DFT results

HSE06 on r2SCAN geometries gives an O atom (neighbours Ga at 1.83 Å (which has 4 O), Zn at 1.90 Å (4 O), Zn at 1.92 Å (5 O); 2.51 Å from the defect) at interstitial H (charge 0; as H on metal; nearest metals Zn at 1.8 Å, Zn at 1.8 Å, Zn at 2.5 Å, Zn at 2.6 Å and Ga at 2.8 Å) in low-density amorphous InGaZnO<sub>4</sub> (5.53 g/cm³) (remark: a learned potential made the glass; the structure isn't a minimum in HSE06; this form is never the stable one in HSE06) an A<sub>iso</sub>(¹⁷O) of -16.1 MHz, a ¹⁷O hyperfine tensor eigenvalue closest to zero of -3.8 MHz, an oxygen-17 principal hyperfine parameter A of intermediate magnitude of -4.1 MHz and a largest-magnitude ¹⁷O A-tensor principal component of -40.2 MHz. transition-state theory with Eckart tunneling on r2SCAN-D4//ωB97X-D3(BJ) predicts that TiCl<sub>4</sub> + CH<sub>3</sub>OH → Ti(CH<sub>3</sub>O)Cl<sub>3</sub> + HCl (gas-phase protonolysis) (remark: the same calculation in ωB97M-V missed its lab check on rates) has a base-10 logarithm of the limiting high-pressure rate constant k<sub>∞</sub> in cm³ molecule⁻¹ s⁻¹ at 100 °C of -14.8, a base-10 logarithm of the limiting high-pressure rate constant k<sub>∞</sub> in cm³ molecule⁻¹ s⁻¹ at 200 °C of -14.5, a base-10 logarithm of the limiting high-pressure rate constant k<sub>∞</sub> in cm³ molecule⁻¹ s⁻¹ at 300 °C of -14.3 and a base-10 logarithm of the limiting high-pressure rate constant k<sub>∞</sub> in cm³ molecule⁻¹ s⁻¹ at 400 °C of -14.1. scalar-relativistic MP2 gives a free pair of neutral potassium and lutetium atoms (lowest-lying state found, classical elastic scattering, repulsive part of the interaction, vs. relative kinetic energy) (remark: not checked against measurements) a diffusion cross section at 100 eV of 4.26 Å², a diffusion cross section at 300 eV of 2.57 Å² and a diffusion cross section at 1000 eV of 1.38 Å². r2SCAN+rVV10 gives the reaction SiMe3Cl → C3H8ClSi* + H* (by C-H scission; SiMe3Cl = chlorotrimethylsilane) on clean (111) facet of Cu (surface cell area 0.88 nm²) (remark: not checked against measurements) a ΔE<sub>rxn</sub> (separated reactants → adsorbed products, surface annealed) of -0.24 eV. PBEsol ΔSCF on r2SCAN+rVV10 geometries gives a surface Mo atom (bonded to 10 Mo, and to 2 C and Ru of the adsorbate; 0.1 Å below the adsorbate-free surface's top heavy atom) beside intact adsorbed tricarbonyl(1,3-cyclohexadiene)ruthenium on uncovered (110) face of molybdenum (at a coverage of 0.89/nm²) (remark: its lab check passed, but had no case like this) a Mo 3d5/2 core-electron binding energy (CEBE) from E<sub>F</sub> on a scale anchored to one measured line of 227.47 eV and a XPS chemical shift of Mo 3d5/2 from the substrate component of -0.42 eV. r2SCAN meta-GGA gives the Si<sub>C</sub>-B<sub>C</sub> associate in diamond (C) (global-minimum configuration found for each charge state) (remark: the pair may not be bound) a relaxation volume for q = -1, E<sub>F</sub> at the VBM of 10.8 Å^3, a relaxation volume of the defect with charge -1, electron chemical potential at the CBM of 10.0 Å^3, a ∂E^f/∂ε<sub>biax</sub>, (001) plane, tensile ε > 0, q = -1, E<sub>F</sub> = VBM of -545 meV/%, a strain sensitivity of the defect formation energy under [110] uniaxial tensile stress, signed minimum over orientations (q = -1, Fermi level at VBM) of -271 meV/% and an upper limit over orientations of the formation energy vs. tensile strain slope, uniaxial stress along [110], charge -1, Fermi energy at the valence band edge of -267 meV/%. ωB97M-V//PBE0-D3(BJ) in PySCF gives the gas-phase reaction Ca(allyl)2 → Ca(allyl) + allyl (remark: not checked against measurements) a bond dissociation enthalpy at 298 K of 258.2 kJ mol⁻¹. a collision-limit estimate on ωB97M-V//PBE0-D3(BJ) gives the gas-phase reaction WHCl5 → WCl5 + H (remark: not checked against measurements; spin-orbit coupling is treated only roughly) an upper-bound log10 k(p→∞) at 200 °C, with k in s⁻¹ of 1.8, an upper-bound log10 k(p→∞) at 300 °C, with k in s⁻¹ of 4.3 and an upper-bound log10 k(p→∞) at 400 °C, with k in s⁻¹ of 6.0. transition-state theory on r2SCAN+rVV10 predicts that the reaction [C6H6N]* + Hf(MeCp)2Me(OMe) → Me* + [C6H6N]Hf(MeCp)2(OMe) (Hf(MeCp)2Me(OMe) = methoxo(methyl)bis(methylcyclopentadienyl)hafnium) at a full inhibitor layer of aniline (bound by aniline + OH* → C6H6N* + H2O; 4.2 per nm²), less one molecule per cell, on a-HfO<sub>2</sub> with a surface OH coverage of 6.7 per nm² (supercell area 1.19 nm², p<sub>gas</sub> = 10 Pa) (remark: not checked against measurements; one patch of a glass that a learned potential made; with estimated vibrations) has a log10(A / s⁻¹) for the reaction from the adsorbed state at 250 °C of 10.8 and a log10 of the first-order rate constant for reaction of the adsorbed species, in s⁻¹, at 250 °C of -11.8. HSE06-D3(BJ)//r2SCAN+rVV10 with a ωB97M-V cluster correction gives the etch step (*Si)2(*SiH)SiH + Cl2(g) → (*Si)2SiHCl + *SiHCl (Cl2 breaking the Si-Si dimer bond) on Si(100)(2×1)-H, one H atop each dimer atom (1.18 nm² supercell) (remark: not checked against measurements) a binding energy of the reactant on the surface before reaction (negative if bound) of -0.20 eV and a reaction energy from the separated reactants to the product of -3.60 eV. transition-state theory on r2SCAN+rVV10 gives the reaction O-H* + MoO2Cl2 → O-MoO2Cl* + HCl at a full inhibitor layer of acetylacetone (enol) (bound by Hacac + OH* → C5H7O2* + H2O; 0.7 per nm²) on methyl-functionalized amorphous SiO<sub>2</sub> (model of SiOCH) with 2.8 Si-CH<sub>3</sub>/nm² and 1.4 OH/nm² (supercell area 1.45 nm², p<sub>gas</sub> = 10 Pa) (remark: not checked against measurements; one patch of a glass that a learned potential made; the slab may have a lower form; with estimated vibrations) a log10 of the net rate per site in s⁻¹ at 250 °C, ignoring competing reactions of -13.9, a log10 of the net rate per site in s⁻¹ at 400 °C, ignoring competing reactions of -10.9 and a log10 of the net rate per site in s⁻¹ at 550 °C, ignoring competing reactions of -8.9. rev-vdW-DF2//r2SCAN+rVV10 predicts that the reaction OH(surface) + 1/2 Br2(g) → Br(surface) + 1/2 O2(g) + 1/2 H2(g) on hydroxylated bixbyite In<sub>2</sub>O<sub>3</sub>(111), with 3.4 bridging OH per nm², after replacing 3.4 OH per nm² by Br (1.78 nm² supercell) (remark: not checked against measurements) has a mean reaction energy between zero coverage and this coverage of 1.19 eV. RPBE on rescaled r2SCAN geometries gives MoP [P-6m2] a heat of formation of -0.6 eV/atom. r2SCAN meta-GGA predicts that an O atom (bonded to 2 In and 2 Zn; 3.01 Å from the defect) at an O vacancy holding two H (charge 0; as two H on metals; the missing O was bonded to 1 In, 1 Ga and 1 Zn; nearest metals Zn at 1.9 Å, Ga at 1.9 Å, In at 2.3 Å, Zn at 3.4 Å and Zn at 3.5 Å) in amorphous mixed oxide of indium, gallium and zinc in the atomic proportions 5:1:6 (remark: not checked against measurements; a learned potential made the glass; with the core hole its sign may differ) has an initial-state O 1s core-level binding energy shift relative to the O average in the defect-free film of 0.13 eV and an initial-state O 1s core-level shift (CLS) from the same atom's binding energy in the pristine structure of -0.05 eV. B2GP-PLYP-D3(BJ)//ωB97X-D3(BJ) gives the gas-phase dissociative electron attachment e⁻ + NiCpF → NiCp + F⁻ (remark: not checked against measurements) a 0 K thermochemical threshold energy of 1.29 eV. r2SCAN meta-GGA gives Sn on In's site in zinc-blende InP [F-43m] (charge +1) a q<sub>Bader</sub>(P) averaged over 4 atoms 2.5 Å from the defect center of -0.82 e and a q<sub>Bader</sub>(In) averaged over 11 atoms 4.2 Å from the defect center of 0.82 e. transition-state theory on ωB97M-V//r2SCAN+rVV10 predicts that the reaction AlCH3(g) + NH2* → NH(AlH(CH3))* (insertion in a surface bond) at a surface Ga atom on H/GaN(0001), with the reaction site excluded from the H coverage (0.75 ML H coverage, H on an adjacent Ga, 1.05 nm² surface cell) (remark: not checked against measurements; a higher saddle may lie on the way; the surface rearranged as it relaxed) has a base-10 logarithm of the rate constant (s⁻¹) at 700 °C, with the adsorbed state as the initial state of 1.5, a base-10 logarithm of the rate constant (s⁻¹) at 900 °C, with the adsorbed state as the initial state of 3.5 and a base-10 logarithm of the rate constant (s⁻¹) at 1100 °C, with the adsorbed state as the initial state of 4.9. r2SCAN-D4//ωB97X-D3(BJ) gives the gas-phase dissociative electron attachment e⁻ + HfEtCl → HfEt⁻ + Cl (remark: not checked against measurements; the spin-orbit correction may lower a closed shell slightly too much) a 0 K thermochemical threshold energy of 5.09 eV. harmonic transition-state theory on optB88-vdW//rev-vdW-DF2 gives the reaction cyclo[CH2CH2CH2CHCH2CH2CHCH]* → cod* + H* on Si-terminated PtSi(011) (axes b < a < c) (cod: 1,5-cyclooctadiene) (remark: the same calculation in rev-vdW-DF2 missed its lab check on barriers) a log10 of the forward rate coefficient in s⁻¹ at 200 °C of -5.3, a log10 of the forward rate coefficient in s⁻¹ at 300 °C of -2.0, a log10 of the forward rate coefficient in s⁻¹ at 400 °C of 0.3 and a log10 k<sub>b</sub> (s⁻¹ per site, unit coverages) at 300 °C of -2.9. RPBE-D3//r2SCAN+rVV10 predicts that hexafluoroacetylacetone (enol) adsorbed on Si0.5Ge0.5(100)-(2×1), with one H on each dimer atom (coverage 0.82 per nm², reacted: C5H3O2F6 (with H from the surface, on Si)) (remark: not checked against measurements; one random arrangement of the alloy; other products may be lower) has a reactive chemisorption energy, gas-phase reference (negative = exothermic) of -1.26 eV. HSE06 hybrid DFT predicts that Cr on Mo's site beside a vacancy of Te in free-standing monolayer 2H-MoTe2 (remark: the spin is unsure; may be a broken-symmetry spin state; such sites, shapes and spins missed their lab check) has a net magnetic moment from spin at q = -1 of 1 μ_B. HSE06+D3(BJ) gives an O dangling bond (backed by two Al) with added H near the interface of amorphous Al2O3 on monolayer MoS2 (1.2 Å into the amorphous Al2O3 from interface 1) (remark: one site in one model; a lower structure may be missing; not checked against measurements) a binding energy E<sub>b</sub> referenced to an isolated H atom, positive for a bound state, with the defect charge unchanged at 0 of 5.54 eV, a binding energy (positive if bound) relative to a free H atom (Fermi level at mid-gap of monolayer MoS2) of 4.79 eV and a binding energy (positive if bound) relative to a free H atom (Fermi level at the CBM of monolayer MoS2) of 3.73 eV. r2SCAN+rVV10 on rescaled r2SCAN geometries predicts that the B<sub>i</sub> defect in W [Im-3m] (minimum-energy position, CN = 6 (B–W), via dissociation of B<sub>2</sub>H<sub>6</sub> into dissolved B and free H<sub>2</sub>) (remark: the same calculation in r2SCAN missed its lab check on heats of solution) has a heat of solution without zero-point correction of 2.32 eV and a solution energy including r2SCAN zero-point energy of 2.02 eV. ωB97X-D3(BJ) predicts that gaseous TeOF4 (name: tetrafluorooxotellurium) has a largest F–Te–O bond angle of 124 deg. r2SCAN meta-GGA predicts that As substituting for Si at the (211) twin boundary in C11b MoSi<sub>2</sub> (solute at the most compressed Si site of the GB, 1 atom per 0.85 nm²) (remark: not checked against measurements) has an energy change on moving the solute from a substitutional site in bulk MoSi<sub>2</sub> to the segregation site of 0.10 eV. optB88-vdW//r2SCAN+rVV10 gives butanal adsorbed on clean (0001) facet of Co (surface cell area 0.84 nm²) (remark: not checked against measurements) an adsorption energy for molecular (undissociated) adsorption, negative if favourable of -1.06 eV. HSE06 hybrid DFT predicts that the Ga<sub>Si</sub> defect in beta-Si<sub>3</sub>N<sub>4</sub> [P6<sub>3</sub>/m] (charge 0, spin 1/2, about Cs symmetry, nucleus: Si with 4 N at 1.72 to 1.74 Å, 4.22 Å from the atom with the most spin, mean of 2 alike) has a net spin within the atom's Voronoi cell of 0.000 electrons. B3LYP-D4/C-PCM with no outer waters gives [Ru(NH<sub>2</sub>OH)(H<sub>2</sub>O)<sub>5</sub>]3+ in water (octahedral, doublet, ligand bound by 1 amine N, protonated at O on N; ligand, in any protonation state: hydroxylamine) an oxygen–hydrogen bond length for the most positive hydrogen of 0.975 Å, an E<sub>ZPE</sub> of 455.4 kJ mol⁻¹ and a ruthenium coordination number (CN) of 6. LAK on r2SCAN geometries gives an O atom (bonded to 2 In and 1 Ga at 1.84 to 2.22 Å) in amorphous mixed oxide of indium, gallium and zinc in the atomic proportions 1:1:2 (pristine structure from quench run 4) (remark: such values missed their lab check; a learned potential made the glass) a C_Q(¹⁷O) of 3.82 MHz. r2SCAN with HSE06 band edges predicts that interstitial Cu in rhombohedral YOF [R-3m] (remark: a lower state may be missing; a further charge may be stable) has a lowest stable net charge of -1 e. ωB97M(2)//PBE0-D3(BJ) gives the gas-phase reaction SnMe3Br → SnMe2Br + Me a bond dissociation enthalpy at 298 K of 294.5 kJ mol⁻¹. r2SCAN on HSE06 geometries predicts that the B<sub>Si</sub>-B<sub>Si</sub> associate in 4H-SiC [P6<sub>3</sub>mc] (4H polytype, charge -1, spin 1/2, on the hexagonal site of Si and the hexagonal site of Si, about C1 symmetry, nucleus: C with 1 B at 1.66 Å and 3 Si at 1.89 to 1.92 Å, 3.17 Å from the atom with the most spin) has a net spin within the atom's Voronoi cell of 0.028 electrons.